DFT results

crystal, space group, functional, formation enthalpy [eV per atom], experimental value
ZnPtCa2Ge2, P-6m2, r2SCAN+rVV10, -0.74, -
ZnLa2BaO5, I4/mcm, PBEsol, -2.87, -
Ru3ZrC, Pm-3m, r2SCAN, -0.37, -
SnCaS2, P4/nmm, vdW-DF3-opt2, -1.39, -
BiTl, Cmcm, r2SCAN+rVV10, 0.06, -
YbNiAl, P-62m, r2SCAN, -0.48, -
Co4ScYSi4, P4/mmm, r2SCAN, -0.74, -
In3LuSr2O8, Pmn21, r2SCAN, -2.58, -
GaLuCsF7, P4mm, r2SCAN, -3.46, -
GaZn3YBaO7, P63mc, r2SCAN+rVV10, -2.45, -
strontium monoxide, Pm-3m, HSE06, -2.35, "SrO (NaCl type, Fm-3m): formation enthalpy -592 kJ/mol, or -3.068 eV/atom (298 K)"
calcium wolframate, P2/c, r2SCAN, -2.84, "CaWO4 (scheelite, I41/a): formation enthalpy -1684 kJ/mol (298 K)"
Zr2B2C, R-3m, r2SCAN, -1.00, -
NaTaB2O6, R-3, HSE06, -2.63, -
IrAl4Ge, I4/mcm, r2SCAN, -0.31, -
NbLiK2O4, I-4, r2SCAN, -2.44, -
double perovskite CuBiCs2Br6, -, r2SCAN+rVV10, -1.27, -
InSrAsO, P63mc, r2SCAN, -1.68, -
NbSrN2, R-3m, r2SCAN, -1.15, -
double perovskite AgCs2AsCl6, Fm-3m, HSE06, -1.29, -
K2Rb2I, P4/nmm, r2SCAN+rVV10, -0.66, -
ScCuTeSe, P21/m, HSE06, -1.18, -
NbSeCl, P-3m1, r2SCAN+rVV10, -1.32, -
AlTeBr3Cl4, P-3, r2SCAN+D4, -1.07, -